Within r2SCAN+rVV10, monolayer GeSe (SnS type) (under +4% uniaxial strain along the zigzag direction, armchair lattice constant fixed, relaxed from a polar initial structure) (remark: not checked against measurements) is found to have a σAC (2D stress along armchair, positive for tension) of 0.75 N/m and a zigzag 2D stress σ_zig (positive = tensile) of 1.64 N/m.